r2SCAN run on Ca3ZnGa3 (C2/m, no. 12) finished: B_0 = 46 GPa
r2SCAN run on Sc4IrAl (F-43m) finished: B_0 = 86 GPa
r2SCAN run on potassium tetrachromate (Pc, no. 7) finished: B_0 = 16 GPa
r2SCAN run on Co2Ge3Se3 (R-3) finished: B_0 = 106 GPa
r2SCAN run on LaCu4Ga6 (P-6m2, no. 187) finished: B_0 = 99 GPa
r2SCAN run on HfV4Ru5 (P4/mmm) finished: B_0 = 238 GPa
r2SCAN run on MnIn12 (Im-3, no. 204) finished: B_0 = 43 GPa
r2SCAN run on Ca3HfSi2O9 (P21/c, no. 14) finished: B_0 = 115 GPa